DFT results

[PET-OMAD-S (machine-learned potential)] Lu3InN4 (space group I4/mmm): formation energy = -1.17 eV per atom
[r2SCAN] Sr₄IrMnO₈ (space group P4/mmm, no. 123): largest spin moment on one atom = 3.160 μB
[PBEsol] TaW₄ (space group C2/m, no. 12): density = 19.00 g/cm³, mean distance to the nearest neighbour = 2.727 Å, lattice constant a = 13.08 Å, lattice constant b = 4.486 Å, lattice constant c = 2.757 Å, β of the conventional cell = 97.96 °
[MACE-MPA-0 (machine-learned potential)] TaOTe (space group Cmmm): bulk modulus = 119 GPa
[PBEsol] SrRuO3 (space group Pnma), -3% uniaxial strain along [001], other dimensions held: density of states within about 0.4 eV of the Fermi level = 0.811 states/eV per atom, energy relative to the unstrained cell = 10.00 meV/atom, uniaxial stress, positive in tension = -8.818 GPa
[PBE] BaSrHfTiO₆ (space group F4̄3m, no. 216), +2.4% isotropic strain within the (110) plane: energy relative to the unstrained cell = 12.68 meV/atom, mean in-plane stress, positive in tension = 5.651 GPa
[SevenNet-l3i5+D3(BJ) (machine-learned potential)] Mg₂LaTaO₆ (space group C2/m, no. 12): volume = 13.4 Å³ per atom
[revTPSS] Rb₃NbSe₄ (space group I4̄2m, no. 121), at a pressure of 1.5 GPa: hole mass (harmonic mean over directions) = 2.501 m_e
[r2SCAN] Nb₂CN (space group P4/mmm, no. 123): density = 8.008 g/cm³, mean distance to the nearest neighbour = 2.221 Å
[PBEsol] Li2Mn3GaO8 (space group R-3m), at 8 GPa: density of states within about 0.4 eV of the Fermi level = 0.218 states/eV per atom, spin polarisation near the Fermi level = -98.86 %, largest spin moment on one atom = 2.484 μB
[WC] CuAlC₂O₆ (space group R3̄, no. 148): calculated band gap = 1.29 eV
[PET-OMat-S (machine-learned potential)] yttrium antimonide (space group F4̄3m, no. 216): shear modulus (Hill average) = 2.40 GPa, Young's modulus (Hill average) = 7.04 GPa, energy relative to the rocksalt structure = 537.1 meV/atom, Poisson's ratio (Hill average) = 0.468, longitudinal speed of sound in a polycrystal = 3.078 km/s, transverse speed of sound in a polycrystal = 0.760 km/s